{"formula": "HfZr2Zn3", "sg": "No. 123", "case": "neutral vacancy on the Zr sublattice (V_Zr), 24-site supercell", "xc": "HSE06", "DOS near E_F (about ±0.4 eV) [states/eV per atom]": 0.512}
{"formula": "MgLa2CBi", "sg": "No. 123", "case": "In substitutional on Mg (In_Mg), substitution level 1/6", "xc": "PBEsol", "DOS near E_F (about ±0.4 eV) [states/eV per atom]": 0.463}
{"formula": "CrPd14Te", "sg": "No. 123", "case": "neutral vacancy on the Pd sublattice (V_Pd) (site 5 of 5), 32-site supercell", "xc": "r2SCAN", "DOS near E_F (about ±0.4 eV) [states/eV per atom]": 1.104, "spin polarization P close to the Fermi level [%]": 21.92, "total spin magnetic moment of the cell [μ_B]": 5.266, "highest spin magnetic moment among all atomic sites [μ_B]": 3.509}
{"formula": "Ca2CoPt3Si4", "sg": "P-4m2", "xc": "HISS", "remark": "doubtful: the cells may be in different spin or electronic states, so their differences needn't come from the stated change", "DOS near E_F (about ±0.4 eV) [states/eV per atom]": 0.308, "spin polarization P close to the Fermi level [%]": 2.63, "highest spin magnetic moment among all atomic sites [μ_B]": 1.296}
{"formula": "In3Sn4", "sg": "I4/mmm", "case": "Si substituting for In (next to 8 In and 4 Sn), 1 in 15", "xc": "r2SCAN", "DOS near E_F (about ±0.4 eV) [states/eV per atom]": 0.457}
{"formula": "PtPbAsO6", "sg": "No. 149", "xc": "r²SCAN+rVV10", "DOS near E_F (about ±0.4 eV) [states/eV per atom]": 0.276}
{"formula": "YScPd", "sg": "No. 62", "xc": "HSE06", "DOS near E_F (about ±0.4 eV) [states/eV per atom]": 0.850}
{"formula": "AuCuIn4", "sg": "No. 123", "case": "neutral Au antisite on the Cu site (Au_Cu), 24-site supercell", "xc": "r2SCAN", "DOS near E_F (about ±0.4 eV) [states/eV per atom]": 0.292}